Calculations on Cs3K2LiSb2 [R-3m] with r2SCAN+D4 yield a formation energy from the elements of -0.58 eV/atom.